We ran HSE06 on r2SCAN geometries on an O atom (bonded to 2 In, 1 Ga and 1 Zn at 1.87 to 2.56 Å) in low-density non-crystalline InGaZnO4 (mass density 5.24 g/cm³) (pristine, quenched model 5) (remark: such values missed their lab check; a learned potential made the glass) and found that its ¹⁷O C_Q is 2.93 MHz.